At the one-shot HSE06 on r²SCAN+rVV10 orbitals and geometries level, a free-standing (111) slab of polar orthorhombic (Pca21) HfO2 with 5 cation layers (polar axis c, with 1 × (OH⁻ added on the positive face and H⁺ added on the negative face) per 45 Å² cell) (remark: not checked against measurements) shows a surface energy (mean of both faces, relative to the crystal and free H2O at 0 K) of 0.97 J/m², an energy relative to the bulk monoclinic (P21/c) phase and free H2O at 0 K of 344.5 meV per cation, an energy of the crystal that it was cut from relative to the bulk monoclinic (P21/c) phase of 71.9 meV per cation and an energy change from the bare film (per pair of charges put on the faces, taking up H2O, negative if favorable) of -2.154 eV.
At the HSE06 on r²SCAN+rVV10 geometries level, a free-standing (010) slab of polar orthorhombic (Pca21) ZrO2 with 3 cation layers (polar axis c, bare) (remark: not checked against measurements; it may have no barrier to the lower form; only metastable) shows a surface energy (mean of both faces) of 2.01 J/m², an energy relative to the bulk monoclinic (P21/c) phase of 1182.5 meV per cation and a magnitude of the difference between its faces' vacuum levels of 0.35 eV.
According to one-shot HSE06 on r²SCAN+rVV10 orbitals and geometries, an isolated slab with 8 metal-atom layers built from bulk P21/c Hf0.5Zr0.5O2 in the (-101) orientation (Hf and Zr in alternate planes, with 3 HF taken up on each face per 35 Å² cell) (remark: not checked against measurements) has a surface energy (mean of both faces, relative to the crystal and free HF at 0 K) of -0.91 J/m², an energy relative to the bulk monoclinic (P21/c) phase and free HF at 0 K of -247.3 meV per cation and an energy change from the bare film (per HF taken up, negative if favorable) of -1.690 eV.
At the r²SCAN on r²SCAN+rVV10 geometries level, an unsupported (101) thin film of I41/amd anatase TiO2 with a thickness of 3 metal-atom layers (bare) (remark: not checked against measurements) shows a surface energy (mean of both faces) of 0.65 J/m² and a magnitude of the difference between its faces' vacuum levels of 0.00 eV.
At the optB88-vdW//rev-vdW-DF2 level, a (201) slab of platinum monosilicide [Pnma, No. 62] (outer planes as cut: Pt/Si/Pt/Pt at depths of 0.0/0.2/0.3/1.3 Å, axes: 5.7 × 3.6 × 6.0 Å) (remark: not checked against measurements) shows a surface energy (at mid-range chemical potentials) of 1.71 J/m².
At the r²SCAN+rVV10 level, a free-standing (0001) film of 3 cation layers cut from wurtzite (P63mc) ZnO (2×2 cell, with 2 × (F⁻ added on the positive face and H⁺ added on the negative face) per 36 Å² cell) (remark: not checked against measurements) shows a surface energy (mean of both faces, relative to the crystal and free HF at 0 K) of 0.45 J/m² and an energy relative to the bulk wurtzite (P63mc) phase and free HF at 0 K of 168.5 meV per cation.
At the LDA on r²SCAN+rVV10 geometries level, a free-standing (010) nanosheet of β-Ga2O3 (C2/m) containing 10 layers of cations (indexed on a 12.2 × 3.0 × 5.8 Å cell, with 2 NH3 taken up on each face per 69 Å² cell) (remark: not checked against measurements) shows a surface energy (mean of both faces, relative to the crystal and free NH3 at 0 K) of 0.59 J/m², an energy relative to the bulk β (C2/m) phase and free NH3 at 0 K of 127.9 meV per cation and an energy change from the bare film (per NH3 taken up, negative if favorable) of -2.212 eV.
According to LDA on r²SCAN+rVV10 geometries, a freestanding (0001)-oriented film of wurtzite AlN (P63mc, 4 cation layers thick) (2×2 cell, with 3 × (OH⁻ added on the positive face and H⁺ added on the negative face) per 33 Å² cell) (remark: not checked against measurements) has a surface energy (mean of both faces, relative to the crystal and free H2O at 0 K) of -0.27 J/m² and an energy relative to the bulk wurtzite (P63mc) phase and free H2O at 0 K of -69.5 meV per cation.